Calculations on a (2-1-13) slab of Cs2PbGe (No. 146) with DFT-r2SCAN (remark: perhaps lowered by a distortion) yield an E_surf of 0.21 J m⁻².
Calculations on half-Heusler YNiBi (No. 216) (temperature: 300) with DFT-r2SCAN yield a lattice thermal conductivity κ_L in the c direction at 300 K from the phonon BTE with the r2SCAN functional of 7.39 W/mK.
Calculations on Ho2Ni3Si5 (No. 72) with r2SCAN, for the best-conducting or the mean polarisation (remark: above a zero of ε1 at 1.66 eV that is too damped to count) yield an energy of the lowest-lying plasmon mode for the most conducting or the mean polarization of 18.24 eV.
With DFT-r2SCAN, we obtain for ZnGaRhO4 (Imma) a net spin moment of 0.00 μB/atom.
Calculations on HgBe4I10 (No. 1) (temperature: 300) with DFT-HSE06 yield a lattice thermal conductivity along the c axis at 300 K (BTE, HSE06) of 0.27 W/mK.
Calculations on LiV2O4 (Fd-3m) with SCAN yield a formation energy from the elements of -2.65 eV per atom.
With optB86b-vdW, we obtain for LaSbTe (P21/m) a formation energy from the elements of -1.31 eV per atom.
With DFT-r2SCAN, we obtain for Ta4V5CrGe2 (Amm2) a maximum atomic magnetic moment μ_max of 0.89 μB, a magnetic polarization J of 0.00 T and an abs(P(E_F)) of 0.00 %.
With DFT-r2SCAN, we obtain for ScGa3O5 (No. 12) (temperature: 300) a lattice thermal conductivity κ_L in the c direction at 300 K from the phonon BTE with the r2SCAN functional of 9.45 W/mK.
Calculations on Ac2Si2O7 (No. 14) with DFT-r2SCAN yield a formation energy from the elements of -3.51 eV per atom.
Calculations on Ti4ON4 (I4/m) (spin-orbit: if heavy) with DFT-r2SCAN yield a r2SCAN electron-phonon resistivity at 300 K in the lowest-resistivity direction, including any SOC correction of 16.05 μΩ-cm, a ratio of worst-direction to best-direction resistivity in r2SCAN, after any SOC correction of 3.15, a ρ_ph(77 K) from Ziman's formula (r2SCAN, with any SOC correction) of 1.76 μΩ-cm, a temperature coefficient of the phonon-limited resistivity at 300 K of 0.473 % per K, a r2SCAN Drude scattering time τ of electrons at 300 K, including any SOC correction of 8.5 fs and a Drude plasma energy at the r2SCAN level, with any correction for the spin-orbit interaction of 4.42 eV.
Calculations on YCCl (No. 12) with r2SCAN, from the optical spectrum yield an intraband plasma energy ħω_p of 3.86 eV.